First-principles data

Within RPBE, grain boundary diffusion of Si along the Σ3(112)[11̄0] symmetric tilt boundary of fcc Ir (remark: the same calculation in r2SCAN missed its lab check) is found to have an activation energy for migration of the Si–vacancy pair on Ir sites along [11̄0] of 1.19 eV, an activation energy for migration of the Si–vacancy pair on Ir sites along [111̄] of 1.28 eV and a migration energy of the Si interstitial or interstitialcy along [11̄0] of 1.49 eV.